First-principles data

When Na2Pb3HfS6 [C2/m] is calculated with DFT-HSE06, the calculated Eg is 2.15 eV.

When Ti2VNi [P4/mmm] is calculated with DFT-r2SCAN, the mean atomic volume is 14.4 Å³ per atom.

When BaCu3Ti4O12 [Im-3] is calculated with DFT-HSE06, the calculated smallest direct band-gap energy Eg,dir is 3.28 eV.

We ran DFT-r2SCAN on CuMg2F6 [Cmce] and found that its slope of Eg versus pressure is -15.1 meV/GPa, its calculated band-gap deformation potential dE_g/d ln V is 1.01 eV, its calculated logarithmic volume derivative of the minimum direct bandgap is 1.10 eV, its logarithmic volume derivative of the magnetic moment is 0.04 and its modulus of hydrostatic compression is 66.7 GPa.

We ran DFT-r2SCAN on La2MgIn [Pmmm] and found that its electron occupation of the 5p subshell per indium atom is 2.2 and its occupied In 5p band centre relative to EF is -1.35 eV.

We ran r2SCAN+U on CsNp(PO4)2 [P-3] and found that its energy above hull (E_hull) is 20 meV per atom and its crystal density is 4.39 g/cc.

When Ag4OF2 [C2/m] is calculated with DFT-r2SCAN, the electron occupation of the 4d subshell per silver atom is 9.8, the occupied Ag 4d band centre relative to EF is -2.94 eV, the electron occupation of the 2p subshell per oxygen atom is 5.0, the occupied O 2p band centre relative to EF is -3.39 eV, the electron occupation of the 2p subshell per fluorine atom is 5.7 and the occupied F 2p band centre relative to EF is -4.38 eV.

We ran r2SCAN shifted to the HSE06 gap on EuAl3(BO3)4 [C2] and found that its n(0) is 1.75, its ion-clamped dielectric constant is 3.06, its real refractive index (589 nm) is 1.80, its static electronic birefringence is 0.110, its optical birefringence at 589 nm is 0.156 and its νd is 11.

We ran DFT-r2SCAN on Mg2Rh5AlSi2 [P4/mbm] and found that its distance between the nearest rhodium and silicon atoms is 2.32 Å, its distance between the nearest rhodium and aluminum atoms is 2.60 Å and its distance between the nearest magnesium and silicon atoms is 2.70 Å.

We ran DFT-r2SCAN on ZrTiO4 [Cmmm] and found that its average Bader charge of Zr is 2.70 e, its average Bader charge of Ti is 2.39 e and its average Bader charge of O is -1.27 e.

When Sc4GeTe4 [C2/m] is calculated with r2SCAN+rVV10, the electron occupation of the 3d subshell per scandium atom is 1.7, the occupied Sc 3d band centre relative to EF is -2.41 eV, the electron occupation of the 4s subshell per germanium atom is 1.5, the occupied Ge 4s band centre relative to EF is -8.24 eV, the electron occupation of the 4p subshell per germanium atom is 3.5 and the occupied Ge 4p band centre relative to EF is -1.78 eV.

We ran DFT-r2SCAN on ScMgHf2N [P4/mmm] and found that its spectral reflectance R(λ) at 450 nm is 52 %, its spectral reflectance R(λ) at 550 nm is 48 %, its spectral reflectance R(λ) at 633 nm is 46 % and its spectral reflectance R(λ) at 650 nm is 47 %.

When SrAg3In3 [Pmmn] is calculated with DFT-r2SCAN, the N(EF) is 0.32 per eV per atom.

When Ac2BiNiO6 [C2/m] is calculated with r2SCAN+U, the calculated Eg is 0.00 eV.

We ran r2SCAN+rVV10 on Tb2TeS2 [Immm] and found that its occupied S 3p band center relative to the valence band maximum is -2.35 eV.

When MgTa2Pd9 [P4/mmm] is calculated with DFT-r2SCAN, the free-carrier plasma energy without interband screening is 2.15 eV, the unscreened plasma energy (minimum over polarisation directions) is 1.73 eV, the lowest plasmon energy is 21.22 eV, the solar absorptance at zero transmittance is 41 %, the visible transmittance T_vis at a film thickness of 10 nm is 10 % and the hyperbolic bandwidth is 0.00 eV.

We ran DFT-r2SCAN on Ag2HgSF2 [Cmcm] and found that its conduction-band effective mass is 0.44 m_0.

When C6O10N10F2 [P21/c] is calculated with r2SCAN+rVV10, the distance between the nearest oxygen and nitrogen atoms is 1.21 Å, the nearest-neighbour N–N distance is 1.26 Å, the distance between the nearest carbon and nitrogen atoms is 1.30 Å and the distance between the nearest carbon and fluorine atoms is 1.32 Å.

When Ca3Au2 [P4/mbm] is calculated with DFT-r2SCAN, the electron occupation of the 5d subshell per gold atom is 9.9 and the occupied Au 5d band centre relative to EF is -4.78 eV.

When Zr6RuIr5 [P2/m] is calculated with DFT-r2SCAN, the N(EF) with SOC is 0.60 per eV per atom and the cohesive energy with SOC is 6.81 eV/atom.

When Sc6AuAs2Se3 [C2/m] is calculated with DFT-r2SCAN, the N(EF) is 0.47 per eV per atom.

When TiNb3Ga2 [Cmmm] is calculated with DFT-r2SCAN, the spectral reflectance R(λ) at 450 nm is 52 %, the spectral reflectance R(λ) at 550 nm is 55 %, the spectral reflectance R(λ) at 633 nm is 56 % and the spectral reflectance R(λ) at 650 nm is 56 %.

When FeIr2 [C2/m] is calculated with DFT-r2SCAN, the calculated band-gap energy (incl. SOC) is 0.00 eV.

When Ag2HfTeO6 [Fm-3m] is calculated with DFT-r2SCAN, the distance between the nearest tellurium and oxygen atoms is 1.91 Å, the distance between the nearest hafnium and oxygen atoms is 2.06 Å and the distance between the nearest silver and oxygen atoms is 2.81 Å.